one-shot HSE06 on r2SCAN+rVV10 orbitals and geometries predicts that a free-standing (10-10) film of 6 cation layers cut from wurtzite (P63mc) AlN (3×2 cell, bare, doped with 1 Sc for Al per 92 Å² cell, dopants in the outermost cation layer) (remark: the same calculation in r2SCAN+rVV10 missed its lab check) has a dopant segregation energy referenced to the mid-film site, negative when segregation is favored of -1.085 eV per Sc.